Computed values

Rh atom dissolved interstitially in amorphous SiO₂, charge 0, mean over cells
functional: r2SCAN meta-GGA
remark: a learned potential made the glass
Bader charge of Rh (at the start of migration): 0.01 e
net spin moment (at the start of migration): 1 μB
distance from Rh to its nearest atom (at the start of migration): 2.03 Å
strain energy of the glass (at the start of migration): 3.91 eV

HfCp(NMe2)3 adsorbed on amorphous HfO2 with 6.7 OH per nm², coverage 0.84 per nm², intact
functional: r2SCAN+rVV10
remark: one small patch, and a learned potential made the glass; at best metastable, as a reacted form is lower in r2SCAN+rVV10; a bond of the surface opens
shortest bond from adsorbate N to surface Hf: 2.33 Å
shortest bond from adsorbate Hf to surface O: 2.14 Å
shortest hydrogen bond (O-H···N, from the surface's H to the acceptor): 1.78 Å
largest change in Hf-N bond length on adsorption: 0.257 Å
largest change in Hf-C bond length on adsorption: 0.081 Å
largest change in C-N bond length on adsorption: 0.027 Å

oxygen diffusing along a symmetric Σ3 (112)[11̄0] tilt boundary in FCC rhodium
functional: DFT (PBEsol)
remark: the same calculation in r2SCAN missed its lab check
energy of the substitutional O above the most stable state of O there: 0.84 eV
energy of the interstitial O above the most stable state of O there: 0.00 eV

α-cristobalite SiO₂(101) surface with 4.9 single silanol groups per nm², band of the rock of CH3 bonded to O (2 modes per cell) at the reacting site after the step O-H* + Hf(MeCp)2Me(OMe) → O-Hf(MeCp)2(OMe)* + CH4, 1.6 nm² cell
functional: DFT (PBEsol)
remark: not checked against measurements; the product may have lower forms
infrared intensity (per cell, field normal to the surface): 0.5 km/mol

defect-free O site near the all-amorphous interface of Al₂O₃ on InGaZnO₄, 6.6 Å into the amorphous InGaZnO4 from interface 2, total charge +1, reaction: O-H → H on another O, sought towards the channel's middle
functional: r2SCAN + transition-state theory with a kT/h prefactor
remark: one path at one site in one model; may include a change elsewhere in the stack; the products have a lower arrangement; not checked against measurements
log10 of the zero-point-corrected reverse rate per second (at 125 °C): 7.0
log10 of the zero-point-corrected reverse rate per second (at 400 °C): 9.7

C54 titanium disilicide (Fddd, No. 70), Ga dopant on a Ti site neighboring a Ti-site vacancy (Ga_Ti–V_Ti), in the lowest form on its migration path
functional: DFT (PBEsol)
remark: not checked against measurements
relaxation volume: -0.5 Å³

clean (100) surface of MgO, reaction Mg* + SnCl4(g) → [1 Sn in Mg's place, with 2 Cl adsorbed]* + MgCl2(g) at a top Mg atom (originally bonded to 5 O), 1.41 nm² cell
functional: RPBE//r2SCAN+rVV10
remark: not checked against measurements
reaction energy of the conversion: 0.70 eV

CH₃CCH* → CH₃CC* + H* on Al/Ir-terminated IrAl(110)
functional: harmonic transition-state theory on optB88-vdW//rev-vdW-DF2
remark: the same calculation in rev-vdW-DF2 missed its lab check on barriers
log10 of the forward rate constant in s⁻¹ (200 °C): -1.1
log10 of the forward rate constant in s⁻¹ (300 °C): 1.6
log10 of the forward rate constant in s⁻¹ (400 °C): 3.6
log10 of the backward rate constant in s⁻¹ (300 °C, per site at unit coverages): 4.5
log10 of the reaction probability per collision from the gas (300 °C): 0.0

O vacancy with added N near the amorphous HfO₂/amorphous In₂O₃ interface, 2.4 Å into the amorphous In2O3 from interface 1
functional: HSE06 hybrid DFT
remark: one site in one model; this method missed its lab check
isotropic N-14 hyperfine coupling of the atom with the most spin (charge state +3): 17.6 MHz

Pbcn-phase HfO₂ with Pb substituting 3.12% of the cations, compensated by O vacancies at 1.56% of O sites, stress-free, one quasi-random Hf31PbO63 cell
functional: r2SCAN+rVV10
mean Bader charge of Pb: 1.36 e
mean Bader charge of Hf: 2.73 e
mean Bader charge of O: -1.37 e

monoclinic (P21/c) Hf0.5Zr0.5O2 with Ga on 6.25% of the cation sites and compensating vacancies on 1.56% of the O sites, clamped to the polar phase's (001) plane at -3% biaxial strain, in its own lowest orientation, one quasi-random Hf15Zr15Ga2O63 cell
functional: DFT-LDA
remark: not checked against measurements
energy relative to the polar Pca21 film: -31.4 meV per formula unit

β-silicon nitride, vanadium dopant on a Si site, net spin 2 μB at charge -1 and 3 μB at charge -2
functional: HSE06 + one-dimensional multiphonon theory
remark: other routes probably dominate; such values missed their lab check badly, and real capture can be far faster
direct multiphonon capture cross-section at 300 K (electron capture at charge -1): 7.5e-21 cm²
direct multiphonon capture cross-section at 150 K (electron capture at charge -1): 1.2e-21 cm²
direct multiphonon capture cross-section at 450 K (electron capture at charge -1): 1.6e-20 cm²
direct multiphonon capture coefficient at 300 K (electron capture at charge -1): 1e-13 cm³/s
activation energy of the capture cross-section near 300 K (electron capture at charge -1): 0.06 eV

SiO₂-on-silicon system with (111) substrate orientation, O atom (bonded to 2 Si at 1.59 to 1.60 Å with an angle of 141°; 5.9 Å into the amorphous SiO2 from the interface) in a stack
functional: HSE06 hybrid DFT
remark: one small model of the interface
intrinsic-atomic-orbital (IAO) charge of O (ground state): -0.93 e

tetragonal rutile tin dioxide, B dopant on a Sn site (B_Sn)
functional: r2SCAN with HSE06 band edges + a polaron self-interaction correction
remark: the host's gap may be too narrow; the carriers probably lie mostly on the host's atoms; this method missed its lab check
transition level above valence band (0/-1): 1.58 eV
transition level below conduction band (0/-1): 1.27 eV

single gas-phase pair of neutral As and Hf atoms, lowest electronic state found, relative to the separate atoms
functional: scalar-relativistic r2SCAN
remark: not checked against measurements
interaction energy (0.35 Å apart): 8230.1 eV
interaction energy (0.4 Å apart): 5566.8 eV
interaction energy (0.45 Å apart): 3904.3 eV
interaction energy (0.5 Å apart): 2808.4 eV
interaction energy (0.6 Å apart): 1492.5 eV
interaction energy (0.7 Å apart): 818.6 eV

CCHCHCO on Mo(110)
functional: rev-vdW-DF2
shortest bond from adsorbate C to surface Mo: 2.01 Å
shortest bond from adsorbate O to surface Mo: 2.13 Å
longest C-C bond length within the adsorbate: 1.44 Å
C-H bond length within the adsorbate: 1.09 Å
C-O bond length within the adsorbate: 1.38 Å